Computed values

Crystal & Case & Theory & Remark & E(pre-reaction complex) − E(empty glass) − E(free molecule) [eV] \\
\hline
amorphous Al2SiO5 & reaction Al-O + HBr → Al-Br + H-O of one molecule with one Al-O bond, at one 1.81 Å bond picked as typical, with the attacked Al bonded to 4 O, and the leaving O to 3 Al at angles of 110° and 115° to the bond & rev-vdW-DF2 on r2SCAN+rVV10 geometries & not checked against measurements; a learned potential made the glass; the search is unsure in glasses with a metal & 2.04 \\